Computed values

Task: estimate the DFT (r2SCAN) result for the Se_Br defect in monoclinic ThPo2Br2 in C2/m (substitution level 1/12).
Answer: density of electronic states g(E) within roughly 0.4 eV on either side of the Fermi level 0.189 states/eV per atom

Q: What does DFT (r2SCAN) give for a (110) slab of tetragonal Rh5Fe4Mg in P4/mmm (d_slab = 4.2 Å)?
A: The net magnetic moment μ is 1.80 μB/atom.

Q: What does r²SCAN+D3(BJ)-ATM give for a freestanding sheet of monoclinic In2Sb4Se4Te5 in Cm (2L)?
A: The E_vac − E_VBM is 5.29 eV.

Task: estimate the DFT-PBEsol result for the Zn_Se^{0} defect (site 5 of 6) in trigonal ZnCd5Se6 in P3m1 (36-atom simulation cell, with respect to the elemental phases) (remark: doubtful).
Answer: defect formation enthalpy ΔHf 3.86 eV

Q: What does MS-PBEl give for Ti substituting for Hf in HfNi2Si2 in P4/nmm (1 in 8)?
A: The density of electronic states g(E) within roughly 0.4 eV on either side of the Fermi level is 0.453 states/eV per atom.

Task: estimate the AM05 result for the H_i^{0} defect in orthorhombic Fe2CuS3 in Pnma (24-atom simulation cell, with respect to the elemental phases) (remark: doubtful: it includes the strain energy of another functional's geometry).
Answer: defect formation enthalpy ΔHf 0.25 eV

Q: What does DFT-PBEsol give for a (110) slab of monoclinic Nb2Mg2O7 in C2/m (d_slab = 10.4 Å)?
A: The surface energy per unit area is 0.67 J/m².

Task: estimate the DFT-PBEsol result for Sc2Zr3Co2 in P-1.
Answer: density of electronic states g(E) within roughly 0.4 eV on either side of the Fermi level 1.133 states/eV per atom